First-principles data

At the r2SCAN + a Boltzmann size-effect model level, ZrAu3 (Pmmn) ((111) top surface, current along [10-1], single crystal with fully diffuse surfaces, with the a axis shorter than b) (remark: not checked against measurements; its bulk resistivity comes from a calculation that missed its lab check) shows a thin-film resistivity at 295 K (5 nm thick) of 58.2 μΩ cm, a thin-film resistivity at 295 K (10 nm thick) of 47.6 μΩ cm and a thin-film resistivity at 295 K (20 nm thick) of 42.2 μΩ cm.
At the r²SCAN level, interstitial Fe in wurtzite GaN (P63mc) (in its lowest form at each charge) (remark: not checked against measurements) shows a lowest principal value of the elastic dipole (positive if it expands the crystal) (charge +3, Fermi level at the valence band top) of 13.1 eV, a middle principal value of the elastic dipole (positive if it expands the crystal) (charge +3, Fermi level at the valence band top) of 22.4 eV and a highest principal value of the elastic dipole (positive if it expands the crystal) (charge +3, Fermi level at the valence band top) of 22.4 eV.
According to harmonic transition-state theory on r2SCAN+rVV10//rev-vdW-DF2, the reaction CH3C(C)OH* → CH3C(C)O* + H* on Ir(111) (remark: the same calculation in rev-vdW-DF2 missed its lab check on barriers) has a log10 of the forward rate constant in s⁻¹ (200 °C) of 9.7, a log10 of the forward rate constant in s⁻¹ (300 °C) of 10.4, a log10 of the forward rate constant in s⁻¹ (400 °C) of 10.9 and a log10 of the backward rate constant in s⁻¹ (300 °C, per site at unit coverages) of 10.1.
According to r2SCAN+rVV10, C2H6 on the bare molybdenum (110) surface (adsorbed as the whole molecule, 0.89 per square nanometre) has a net Bader charge on the adsorbate of -0.05 e and a work function change on adsorption of -0.46 eV.
According to a mean-field microkinetic model on rev-vdW-DF2 (worse than guessing on published processes), thermal ALD of Al3Ta on Al-terminated Al3Ta(110) from Ta((CH3)3CN)(N(CH3)2)3, then Al(CH3CH(CH2)CH3)3 (doses: 10 Pa for 2 s then 100 Pa for 10 s, with 5 s purges) (remark: this model missed its lab check; growth from the precursor alone may be false; the model has no sink for the precursor's carbon, so any that stays limits growth; saturation is unsure, as dense layers rebuild the surface; the cycles deposit an excess of the co-reactant's metal, off the film's composition, with solid AlN favoured; the co-reactant alone keeps depositing its own metal) has a net Al growth per cycle (300 °C) of 310000 atoms/nm² and a net Ta growth per cycle (300 °C) of 0.28 atoms/nm².
At the r2SCAN+rVV10 level, wurtzite GaN with Zn on 12.5% of the cation sites and Mo on 4.17% of the cation sites (stress-free, one quasi-random Ga40Zn6Mo2N48 cell, lowest unconstrained path found for polarization reversal in 48 formula units) (remark: not checked against measurements) shows a switching barrier of 101.4 meV per formula unit.
According to CCSD(T)//ωB97X-D3(BJ), the gas-phase dissociative ionization e⁻ + AsO(OH) → As(OH) + O⁺ + 2 e⁻ (remark: not checked against measurements) has a thermochemical threshold energy at 0 K of 19.15 eV.
According to LAK on r2SCAN geometries, an In atom (bonded to 5 O; 3.33 Å from the defect) at an O vacancy holding one H (charge +1; as H on metal; the missing O was bonded to 2 Ga and 1 Zn; nearest metals Ga at 1.8 Å, Zn at 2.1 Å, Ga at 2.3 Å, Zn at 2.9 Å and In at 3.2 Å) in a-In–Ga–Zn–O with cation ratio In:Ga:Zn = 2:1:2 (remark: such values missed their lab check, which had only other elements; a learned potential made the glass) has a quadrupole coupling C_Q of ¹¹⁵In of -168 MHz.
According to rev-vdW-DF2//r2SCAN+rVV10, the reaction OH* + aniline → NHPh* + H2O on TiN(111) with a full monolayer of O at the next-layer N lattice sites and 1/3 ML H bonded to O (lateral cell area: 0.93 nm²) (remark: not checked against measurements) has a reaction energy (from the separated reactants to the adsorbed products) of 0.61 eV, a reaction energy (from the separated reactants to the separated products) of 1.25 eV and a desorption energy of the gaseous product of 0.64 eV.
According to PBE0-D3(BJ)//ωB97X-D3(BJ), the electron-impact fragmentation of WCl5 gas into the cation WCl4⁺ and the atomic anion Cl⁻ (remark: not checked against measurements) has a thermochemical threshold energy at 0 K of 7.36 eV.
According to PBEsol (partly with r2SCAN force constants) + T-matrix and Boltzmann transport, a substitutional titanium impurity (TiSi) in Si (charge-neutral) (remark: the same calculation in r2SCAN missed its lab check; from a small supercell, whose images affect the defect strongly) has a threshold defect concentration (lowering the lattice thermal conductivity at 300 K by 10%) of 2.7e+18 cm⁻³ and a threshold defect concentration (lowering the lattice thermal conductivity at 300 K by 50%) of 6.5e+19 cm⁻³.
At the PBEsol (partly with r2SCAN force constants) + T-matrix and Boltzmann transport level, antimony at the boron position (SbB) in cubic BP (q = +2, n_def = 1 × 10²⁰ cm⁻³, no scattering by free carriers) (remark: the same calculation in r2SCAN missed its lab check on dopants that give free carriers; from a small supercell, whose images affect the defect strongly) shows a reduction of the lattice thermal conductivity at 300 K of 72 % and an added thermal resistivity at 300 K of 5.2 m K/kW.
According to RPBE//rev-vdW-DF2, an adlayer of CHC on Mo/Si-terminated tetragonal MoSi2(110) (1.25 nm² cell) (remark: not checked against measurements; the surface itself rearranges) has a mean formation energy per adsorbate (5.6 per nm², against CH4(g) and H2(g)) of 3.89 eV, a mean formation energy per adsorbate (6.4 per nm², against CH4(g) and H2(g)) of 4.08 eV and a mean formation energy per adsorbate (8.8 per nm², against CH4(g) and H2(g)) of 4.41 eV.
According to harmonic transition-state theory on RPBE//rev-vdW-DF2, the reaction Ru(C2H5)Cp(CO)2* → Ru(C2H4)Cp(CO)2* + H* on Ru(0001) precovered with 10.1 H per nm² (simulation cell of 1.59 nm² in the surface plane) (remark: the search may have missed a lower arrangement of the layer; may be too fast, as any rise to the separated fragments isn't counted) has a log10 of the forward rate constant in s⁻¹ (200 °C) of 1.5, a log10 of the forward rate constant in s⁻¹ (300 °C) of 3.4, a log10 of the forward rate constant in s⁻¹ (400 °C) of 4.7 and a log10 of the reaction probability per collision from the gas (300 °C, if the layer doesn't block it) of -16.1.
At the r2SCAN-D4//PBE0-D3(BJ) level, the gas-phase reaction Y(vinyl)3 → YH(vinyl)2 + C2H2 (remark: not checked against measurements) shows a reaction enthalpy at 298 K of 207.0 kJ/mol.
At the scalar-relativistic CCSD(T) level, the sodium–lanthanum neutral-atom pair in isolation (lowest potential curve found, separated-atom asymptote set to zero) (remark: not checked against measurements) shows an interaction energy (1.8 Å apart) of 7.254 eV and an interaction energy (2 Å apart) of 3.657 eV.